At the r2SCAN+rVV10 level, 4H-SiC(11-20), originally bare, with an adsorbed HBr density of 0.9 nm⁻² (cell area 1.07 nm²) shows a mean net atomic charge (Bader) before modification, surface Si that gains 1 added Br neighbours of 2.76 e, a mean Bader charge of surface Si bonded to 1 added Br, after modification of 2.88 e, an average initial length of the Si–C back bonds left unbroken by the modification, for surface Si atoms that bond to 1 added Br of 1.796 Å and a dbb(Si–C), mean over intact back bonds, after modification, surface Si bonded to 1 added Br of 1.865 Å. According to r2SCAN+rVV10, initially bare GaAs(110), after adsorbing 3.0 Cl per nm² (1.35 nm² cell) (remark: a rebuilt layer, which a real surface needn't reach) has an average Bader atomic charge before the modification, for lifted surface Ga bonded to 2 of the added Cl of 0.68 e, a Bader charge after modification (mean), lifted surface Ga bonded to 2 added Cl of 1.12 e, a mean interatomic distance r(Ga–As) in the unmodified structure for back bonds that remain intact when surface Ga binds 2 added Cl and is lifted of 2.417 Å and a d_avg of uncleaved gallium–arsenic back bonds once the surface is modified (lifted surface Ga carrying 2 added Cl) of 2.475 Å. At the r2SCAN+rVV10 level, initially clean Pd(111) after adsorption of 3.8 O atoms per nm² (cell area 0.79 nm²) (remark: its electronic state is in doubt; r2SCAN+rVV10's magnetism here may be an artefact) shows a mean net atomic charge (Bader) before modification, surface Pd that gains 1 added O neighbours of -0.04 e, a mean Bader charge of surface Pd bonded to 1 added O, after modification of 0.24 e, an initial mean bond distance to back-bonded Pd neighbours, intact bonds, for surface Pd that takes up 1 added O of 2.754 Å and an average backbond length to Pd after the modification for surface Pd bound to 1 of the added O (intact backbonds only) of 2.760 Å. At the r2SCAN+rVV10 level, a rearranged form of fluorinated hexagonal La2O3(0001), with F, after adsorbing 0.8 HF per nm² (1.20 nm² cell) (remark: a rebuilt layer, which a real surface needn't reach) shows an average Bader atomic charge before the modification, for lifted surface O bonded to 1 of the added H of -1.37 e, a Bader charge after modification (mean), lifted surface O bonded to 1 added H of -1.32 e, a mean interatomic distance r(O–La) in the unmodified structure for back bonds that remain intact when surface O binds 1 added H and is lifted of 2.379 Å and a d_avg of uncleaved oxygen–lanthanum back bonds once the surface is modified (lifted surface O carrying 1 added H) of 2.614 Å.